DFT results

With RPBE on rescaled r2SCAN geometries, we obtain for a pair of substitutional tungsten (replacing copper) and interstitial nitrogen atoms in Cu (space group No. 225) (108-site cell, d_pair = 4.10 Å, 1 host neighbor in common, CN(N–Cu) = 6) (remark: not checked against measurements) a binding energy of the complex (positive if association is favoured) of 0.064 eV.